crystal  case  functional  remark  result
OH-terminated a-WO3 (4.1 OH/nm²) as a model for tungsten native oxide  reaction O-H* + Ru(PhEt)(Et-chd) → O-Ru(PhEt)(Et-chd·H)* (Ru(PhEt)(Et-chd) = (1-ethyl-1,4-cyclohexadiene)(ethylbenzene)ruthenium), 1.46 nm² surface unit cell  rev-vdW-DF2//r2SCAN+rVV10  r2SCAN+rVV10 missed its lab check on barriers; a higher saddle may lie on the way; a lower path may exist; an electron probably moves on adsorption; crowded by its periodic images; may be too low, as electrons probably enter the slab's coarsely sampled conduction band; one patch of a glass that a learned potential made; the adsorbed molecule is an ion  E_TS − E_IS, with the adsorbed state as initial state (IS) 1.33 eV
clean W(110)  reaction Ru(cymene)(chd) → RuC16H20* + H* + H* (in which further bonds part too; Ru(cymene)(chd) = (1,3-cyclohexadiene)(p-cymene)ruthenium), 1.13 nm² surface unit cell  optB88-vdW//r2SCAN+rVV10  r2SCAN+rVV10 missed its lab check on barriers; crowded by its periodic images; from a constrained structure, not a true saddle; the adsorbed molecule has a nearly broken bond  E_TS − E_IS, with the adsorbed state as initial state (IS) 0.76 eV
OH-terminated amorphous Al2O3 (7.2 OH nm⁻²)  reaction C10H23OSi* + H* → C10H24OSi at a full inhibitor layer of (dimethylamino)dimethyl(octyl)silane (bound by SiMe2(nOct)(NMe2) + H* → SiC10H23* + C2H7N; 2.7 per nm²), 1.11 nm² surface unit cell  HSE06-D3(BJ)//r2SCAN+rVV10  r2SCAN+rVV10 missed its lab check on layers' densities and losses; crowded by its periodic images; one patch of a glass that a learned potential made; the slab has a lower form  reaction barrier 0.40 eV
Si(100)-(2×1), with one Cl on each dimer atom  etch step (*Ge)2SiCl2 → the surface without it + SiCl2(g) (SiCl2 leaving; once the site has reacted with 1 Cl2; Ge in place of two of the site's Si neighbours), 1.18 nm² cell  r2SCAN+rVV10  this method missed its lab check on barriers; a lower path may exist; includes the strain of a crowded layer  energy barrier 1.14 eV; reverse barrier height referenced to the adsorbed products 0.22 eV; overall barrier including desorption (largest rise from any state to a later one) 1.23 eV
H-terminated GaN(0001) apart from the reaction site  reaction OH* + H* → O* + H2(g) (elimination from an adsorbed fragment; the group's H leaves with the other site's H) at two neighbouring top atoms (Ga-OH and Ga-H), θ_H = 0.75 ML, cell area 1.05 nm²  ωB97M-V//r2SCAN+rVV10  not checked against measurements; the surface rearranged as it relaxed  activation energy E_a 1.62 eV; E_b,rev referenced to the adsorbed products 0.36 eV
hydroxylated monoclinic HfO2(001), with 7.6 bridging OH per nm²  reaction O-Hf(NEtMe)3* + H2O → O-Hf(NEtMe)2(OH)* + HNEtMe (co-reactant's ligand exchange; following O-H* + Hf(NEtMe)4 → O-Hf(NEtMe)3* + HNEtMe; the grafted Hf is bonded to two O and one OH of the surface), 1.06 nm² cell  ωB97M-V//r2SCAN+rVV10  r2SCAN+rVV10 missed its lab check on barriers; a higher saddle may lie on the way; the barrier may be largely the molecule's release from another site  surface reaction barrier from the adsorbed reactant, E_act 0.95 eV; transition-state energy relative to the separated reactants -0.03 eV; E_b,rev referenced to the adsorbed products 1.17 eV
amorphous SiO2 with 4.1 OH per nm²  reaction hexyne → C6H10(HO)* (in which the surface's Si-O bond parts, with what it took from the surface in brackets; hexyne = 3-hexyne), 1.45 nm² cell  r2SCAN+rVV10  this method missed its lab check on barriers; one patch of a glass that a learned potential made; the slab has a lower form  E_TS − E_IS, with the adsorbed state as initial state (IS) 2.08 eV; transition-state energy relative to the separated reactants 1.21 eV
clean Ru(0001)  reaction benzotriazole → C6H5N3* (with its ring open), 1.01 nm² surface unit cell  optB88-vdW//r2SCAN+rVV10  r2SCAN+rVV10 missed its lab check on barriers  E_TS − E_IS, with the adsorbed state as initial state (IS) 0.12 eV; transition-state energy relative to the separated reactants -2.34 eV